Simulation summary

Within transition-state theory on r²SCAN+rVV10, the reaction [C5H7O2]* + Ru(PhEt)(Et-chd) → [C5H7O2]Ru(PhEt)* + Et-chd (Ru(PhEt)(Et-chd) = (1-ethyl-1,4-cyclohexadiene)(ethylbenzene)ruthenium) at a full inhibitor layer of acetylacetone (enol) (bound by Hacac → C5H7O2* + ½ H2; 2.7 per nm²), less one molecule per cell, on bare (111) face of copper (surface cell area 1.48 nm², p = 10 Pa) (remark: not checked against measurements; from a constrained structure, not a true saddle; the constraint may raise the top; the true top may be higher; with estimated vibrations) is found to have an Arrhenius parameter Ea for the rate constant from the adsorbed state at 250 °C of 1.78 eV, a lg(A/s⁻¹) for the forward reaction of the adsorbed reactant, T = 250 °C of 15.9, a log10(k/s⁻¹) from the adsorbed state at 250 °C of -1.2 and a log10 γ (γ = reaction probability per collision) at 250 °C of -9.9.